Calculated properties

r²SCAN predicts that an O atom (bonded to 1 In and 2 Ga; 3.26 Å from the defect) at an O vacancy (charge +2; the missing O was bonded to 2 Ga and 2 Zn; nearest metals Zn at 1.8 Å, Zn at 2.5 Å, Ga at 2.5 Å, Ga at 2.6 Å and Zn at 3.5 Å) in InGaZnO$_4$ (amorphous, low density, 5.24 g/cm³) (remark: not checked against measurements; a learned potential made the glass; includes a lasting rearrangement of the glass; without the cell's charged background, about 0.2 eV higher per unit of positive charge; with the core hole its sign may differ) has an initial-state O 1s binding-energy shift (relative to its element's mean in the defect-free film) of 0.35 eV and an initial-state O 1s binding-energy shift (relative to the same atom without the defect) of -0.12 eV.

r2SCAN+rVV10 gives perovskite SrTiO$_3$:Hf (1 Hf_Ti per 4 f.u.) (coherent (001) epilayer on SrVO$_3$ substrate, SG P4) (remark: not checked against measurements; for one orientation of the dopants) an effective coordination number of Hf of 5.9, a largest displacement of Hf from its ideal site of 0.04 Å, a mean bond length of Ti of 1.924 Å, a shortest bond of Ti of 1.845 Å, an effective coordination number of Ti of 5.6 and a largest displacement of Ti from its ideal site of 0.17 Å.

r2SCAN-D4/SMD//B3LYP-D4 gives the aqueous cleavage of the Si-O bond of Si(OH)3-OSiH3 (a cluster model of SiO2) by water (helped by acetic acid) (3 further explicit waters, etchant at 1 mol/L, associative path) (remark: this method missed its lab check; the change with temperature is unreliable) a log10 of the Eyring rate per bond in s⁻¹ (80 °C, 1 mol/L of etchant) of 0.7.

PBEsol (partly with r2SCAN force constants) + T-matrix and Boltzmann transport predicts that Zr on Al's site in zinc-blende AlP (space group F-43m) (charge +1, no free-carrier scattering, 1e20 defects/cm³) (remark: the same calculation in r2SCAN missed its lab check on dopants that give free carriers; from a small supercell, whose images affect the defect strongly) has a mean phonon-defect scattering rate from the mass change alone (1 THz) of 0.29 ns⁻¹, a mean phonon-defect scattering rate from the mass change alone (1.5 THz) of 2.2 ns⁻¹, a mean phonon-defect scattering rate from the mass change alone (2 THz) of 14 ns⁻¹, a mean phonon-defect scattering rate from the mass change alone (3 THz) of 120 ns⁻¹, a mean phonon-defect scattering rate from the mass change alone (4 THz) of 47 ns⁻¹ and a mean phonon-defect scattering rate from the mass change alone (6 THz) of 34 ns⁻¹.

r²SCAN predicts that an O atom (bonded to 3 In; to 4 In without the defect; 3.66 Å from the defect) at an O vacancy holding two H (charge +2; as one H on metal and a hydroxyl; the missing O was bonded to 4 In; nearest metals In at 2.1 Å, In at 2.5 Å, In at 2.8 Å, In at 2.9 Å and In at 3.5 Å) in amorphous In2O3 (remark: such values missed their lab check; a learned potential made the glass) has a quadrupole coupling C_Q of ¹⁷O of 2.27 MHz and a field-gradient asymmetry η of 0.31.

rev-vdW-DF2 predicts that the reaction BC* → B* + C* on Al/Ir-terminated IrAl(110) (remark: this method missed its lab check) has an activation barrier from the adsorbed reactant of 1.29 eV.

HSE06 at r2SCAN's lattice predicts that Mg on Hf's site in monoclinic HfO2 (space group P21/c) (charge 0, C1 symmetry) has a mean distance from Mg to 4 O neighbours (for the defect's Mg) of 2.068 Å and a bond length O-O (at the defect) of 1.460 Å.

HSE06 gives interstitial O in amorphous In-Ga-Zn oxide (In:Ga:Zn = 3:1:1) (at a site where it rests at charge 0 as a peroxide ion, with O bonded to Ga at 1.95 Å, Zn at 2.14 Å, In at 2.30 Å, and O bonded to Zn at 2.09 Å, In at 2.26 Å, In at 2.43 Å) (remark: a learned potential made the glass; not checked against measurements, and a related check on crystals missed; one site in one model; includes a lasting rearrangement of the glass) a transition level above valence band (0/-2) of 1.43 eV.

r²SCAN predicts that the C$_\text{Al}$–H$_\text{i}$ center in sapphire (Al$_2$O$_3$) (charge +2, C1 symmetry, local vibrational mode: the 3rd highest of 6) (remark: its lab check passed, but had no case like this; may depend on the cell's size and k-points) has a harmonic wavenumber of 1475 cm-1, a harmonic wavenumber (¹³C in place of ¹²C at the defect's C) of 1433 cm-1 and a harmonic wavenumber (¹⁸O in place of ¹⁶O at an O 1.29 Å from the defect's C) of 1463 cm-1.

HSE06-D3(BJ)//r2SCAN+rVV10 predicts that the etch step (*Si)3SiH + CF2(g) → (*Si)2SiH-CF2-*Si (CF2 inserting into the Si-Si back bond) on Si(111), with one H on each top Si atom (1.15 nm² cell) (remark: not checked against measurements) has an adsorption energy before reaction (negative if bound) of -0.12 eV and a reaction energy (from the separated reactants to the product) of -1.12 eV.

r2SCAN+rVV10 predicts that the band of the antisymmetric Si-N stretch of NH bonded to two Si (mixed with the bend of NH bonded to two Si; one mode per cell) on amorphous Si3N4 with 4.3 F and 4.3 NH per nm² (supercell cross-section 1.2 nm²) (remark: one small patch, and a learned potential made the glass) has a mean length of the stretching bonds of 1.686 Å, a Cartesian force constant between the bond's two atoms (along the bond) of 23.4 eV/Å² and a share of the named motion in the band of 58 %.

transition-state theory on optB88-vdW//r2SCAN+rVV10 predicts that MoO2Cl2 adsorbed on a full inhibitor layer of methanesulfonic acid (bound by MeSO3H → CH3SO3* + ½ H2; 5.9 per nm²), less one molecule per cell, on clean (110) facet of Mo (1.54 nm² surface unit cell, gas-phase pressure of 10 Pa) (remark: not checked against measurements; the reference layer relaxed to a lower form; with estimated vibrations) has a log10 of the equilibrium fractional coverage by the intact molecule, ignoring reactions (400 °C) of -5.0.

CCSD(T)//ωB97X-D3(BJ) predicts that the gas-phase dissociative electron attachment e⁻ + GeHEt2 → GeEt2 + H⁻ (remark: not checked against measurements) has a thermochemical threshold energy at 0 K of 1.61 eV.

PBEsol on rescaled r2SCAN geometries (VASP) gives Sb_P at the (111) CTB in BP (space group F$\bar{4}$3m, #216) (rotational twin, charge state 0) (remark: not checked against measurements) a segregation energy (on the site nearest the fault plane, negative if bound) of -0.121 eV.

HSE06 gives H_i defect in amorphous In-Ga oxide, cation ratio In:Ga = 1:2 (average for 4 sites where 1 In and 2 Ga surround the hydroxyl oxygen, Fermi energy at the conduction band edge, chemical potential set by ½H$_2$) (remark: a learned potential made the glass; not checked against measurements) a formation energy (charge +1) of -0.38 eV.

HSE06-D3(BJ)//r2SCAN+rVV10 predicts that the reaction Hf(Me2amd)2* + 2 F* → Hf vacancy + HfF2(Me2amd)2(g) (Me2amd = N,N'-dimethylacetamidinate) at a top Hf atom (originally bonded to already come out onto the surface, 6.3 Å from its site, and has 6 F) on fluorinated monoclinic HfO2(-111), with 18.3 F per nm² (in a rebuilt form of the surface, 1.31 nm² cell) (remark: not checked against measurements; includes a rearrangement of the surface; the surface has many rebuilt forms, and lower ones may exist; the surface is metastable, as it has a lower form) has a desorption energy of the etch product of 4.14 eV.

r²SCAN gives an α-In2Se3-type monolayer of Ga2Se3 (at -1% biaxial strain, in a form with sixfold metals and the middle anion moved along a lattice vector, on the polar form's lattice) (remark: not checked against measurements) an energy relative to the polar form of 35.65 meV per 5-atom cell.

r2SCAN+rVV10//rev-vdW-DF2 predicts that layer of F adatoms on the (111) surface of Ir (cell cross-section 1.03 nm^2) (remark: at best metastable in rev-vdW-DF2; a forced packing, past saturation) has a mean formation energy per adsorbate (21.3 per nm², against F2(g)) of -1.64 eV.

r2SCAN (VASP) gives substitutional S on the Sb site at the (111) intrinsic stacking fault in AlSb (space group F$\bar{4}$3m, #216) (defect charge of +1) (remark: not checked against measurements; uncertain by about 0.005 eV from the potential step across the fault) a segregation energy (on the site nearest the fault plane, negative if bound, from the side of the polar fault on which the guest's energy is lower) of 0.008 eV.

rev-vdW-DF2//r2SCAN+rVV10 predicts that Si(OEt)4 adsorbed on bare α-quartz SiO2(0001), closed by siloxane bridges (molecular adsorption, coverage 0.70 nm⁻²) (remark: not checked against measurements) has an adsorption energy (negative if bound) of -0.66 eV.

LC-ωPBE-D3(BJ)/SMD//B3LYP-D4 predicts that peracetic acid (PAA) oxidation of the Si–Si bond of the Si model cluster SiH(SiH$_3$)(OH)–SiH$_3$ in aqueous solution (microsolvated by 3 additional H2O, c(etchant) = 1 mol/L, oxidation in multiple steps) (remark: this method missed its lab check) has a Gibbs energy barrier at 25 °C (largest rise from the reactants or any minimum reached first) of 101.9 kJ/mol and a log10 of the Eyring rate per bond in s⁻¹ (25 °C, 1 mol/L of etchant) of -5.1.

HISS predicts that a near-interface O vacancy at Al$_2$O$_3$ on cation-terminated In$_{0.5}$Ga$_{0.5}$As(001) (3.3 Å into the amorphous Al2O3 from interface 2, the lower cation-terminated (001) face of In0.5Ga0.5As against Al2O3, at a site bonded to 3 Al) (remark: one site in one model; a metastable level in HSE06; the same calculation in HSE06 missed its lab check) has a transition level above valence band of In0.5Ga0.5As (+1/0) of 0.66 eV.

ωB97M-V//ωB97X-D3(BJ) predicts that the reaction TaHCl$_3$⁺(g) → TaHCl$_2$(g) + Cl⁺(g) (remark: not checked against measurements) has a dissociation energy at 0 K of 10.14 eV.

RPBE on r2SCAN+rVV10 geometries gives one Sb atom on free-standing pristine monolayer GaS (remark: not checked against measurements; assumes that the spin changes freely) a barrier to pass through the sheet from where it lands of 3.00 eV.